Simulation summary

Task: estimate the r2SCAN on HSE06 geometries result for substitutional carbon on the oxygen site paired with substitutional tantalum on the zirconium site in baddeleyite (O2Zr) (charge 0, spin 1/2, on the O site with 4 Zr at a mean 2.21 Å, about C1 symmetry, nucleus: Zr with 6 O at 2.04 to 2.31 Å and 1 C at 2.25 Å, 2.25 Å from the atom with the most spin) (remark: hardly checked against measurements for such a metal; this charge is never the stable one; the isotropic part lacks core polarization; in a test radical the isotropic part was over 25% off the all-electron value).
Answer: axial ⁹¹Zr hyperfine coupling b (A∥ = a + 2b) -6.13 MHz

Task: estimate the PBEsol on HSE06 geometries result for substitutional yttrium on the hafnium site paired with the hydrogen interstitial in ordered Hf0.5Zr0.5O2 in #7 (polar orthorhombic phase, Hf and Zr in alternate (001) planes, charge -1, spin 1/2, about C1 symmetry, nucleus: Zr with 7 O at 2.03 to 2.30 Å, 3.55 Å from the atom with the most spin) (remark: hardly checked against measurements for such a metal; this charge is never the stable one; the orbital term is left out, and may be large; the isotropic part lacks core polarization).
Answer: axial ⁹¹Zr hyperfine coupling b (A∥ = a + 2b) -0.78 MHz